Simulation summary

According to PBEsol, the band of the bend of OH bonded to Si and Y (one mode per cell) at the reacting site before the step Y-O-H* + HfCl4 → Y-O-HfCl3* + HCl (earlier: YCp3 binds at O-H and loses Cp as CpH, then H2O replaces the grafted group's Cp with OH, releasing CpH (twice)) on α-cristobalite SiO2(101) with 4.9 single silanols per nm² (1.6 nm² cell) (remark: not checked against measurements; one OH had gained or lost an atom beforehand, which the equation doesn't show; rough, from few k-points) has an infrared band strength per cell, summed over the two in-plane axes of 99 km/mol.
At the r²SCAN+rVV10 level, the band of the bend of CH bonded to two C and Hf (mixed with the C-C stretch of CH bonded to two C and Hf; the 4th highest in wavenumber of 6 such; 2 modes per cell) at the reacting site after the step HfCp(NMe2)3 → Hf(C5H5)(NMe2)2* + NMe2* on Si(100)-p(2×2) (clean, buckled dimers) (supercell cross-section 1.2 nm²) (remark: not checked against measurements; the product may have lower forms) shows an infrared intensity per cell for polarization perpendicular to the surface of 4.1 km/mol.
At the rev-vdW-DF2 level, the band of the bend of OH bonded to Si (2 modes per cell) at the reacting site before the step O-H* + SiMe3(NMe2) → O-SiMe3* + HNMe2 on β-Si3N4(0001) with 6.0 OH/nm² and 6.0 NH/nm² (supercell cross-section 1.5 nm²) (remark: not checked against measurements) shows an infrared intensity per cell for polarization perpendicular to the surface of 51 km/mol.